Task: estimate the N12 result for the (11-20) surface of YAlCO [R-3m] (3.4 Å film) (remark: doubtful: it includes the strain energy of another functional's geometry).
Answer: surface energy γ 1.46 J/m^2

Task: estimate the SevenNet-0 (machine-learned potential) result for LaYGa2O6 [R32] (remark: doubtful: the cell and its end members may not have kept one structure).
Answer: mixing enthalpy with respect to R-3c LaGaO3 and R-3c YGaO3 8.296 meV per atom

Q: What does SG4 give for a neutral Mo-on-W antisite (site 2 of 2) in NbW4MoC6 [P-6m2] (48-atom cell)?
A: The average DOS within approximately ±0.4 eV of the Fermi level is 0.286 states/eV per atom.

Task: estimate the HSE06 result for HfCoNiIn (110) [F-43m] (4.4 Å thick film).
Answer: theoretical bandgap 0.00 eV

Task: estimate the HSE06 result for the (010) surface of MgZn2SSe2 [Imm2] (10.0 Å film).
Answer: electron affinity χ 3.41 eV

Q: What does r²SCAN give for a silicon atom occupying a tin lattice site in LiNbO3-type zinc metastannate [R3c] (site fraction 1/8)?
A: The theoretical largest E_g near the Fermi energy is 2.010 eV and the theoretical occupied-unoccupied gap is 2.010 eV.
In the lab, undoped ZnSnO3 (R3c) shows a band gap of 3.4 eV.

Q: What does HISS give for Ti2Cu3 [I4/mmm]?
A: The average DOS within approximately ±0.4 eV of the Fermi level is 0.387 states/eV per atom, the spin polarization near E_F is -3.63 % and the largest atomic spin magnetic moment is 0.884 Bohr magnetons.

Task: estimate the r2SCAN+rVV10 result for a neutral magnesium-on-palladium antisite defect (next to 8 Mg and 6 Pd) in Mg3HfPd4 [P4/mmm] (32-atom simulation cell).
Answer: average DOS within approximately ±0.4 eV of the Fermi level 0.435 states/eV per atom

Q: What does MS1 give for a neutral zinc-site vacancy (site 2 of 2) in HgZn2S3 [R3] (24-atom cell, chemical potentials of the pure elements) (remark: doubtful: it includes the strain energy of another functional's geometry)?
A: The defect formation energy is 3.74 eV.

Task: estimate the r2SCAN+SOC result for La6PtSe5 (010) [C2/m] (19.1 Å thick film).
Answer: average DOS within approximately ±0.2 eV of the Fermi level 0.629 states/eV per atom

Q: What does r²SCAN give for the (10-10) surface of Ca2IrZn6 [P-3m1] (9.6 Å film)?
A: The WF is 2.89 eV.

Task: estimate the r²SCAN result for a niobium atom occupying a vanadium lattice site in V4Al5 [I4/mmm] (site fraction 1/12).
Answer: cell length a 8.502 Å, c lattice constant 3.593 Å, ⟨d⟩ from the doped site to its 12 NNs 2.772 Å and volume change per atom 1.443 %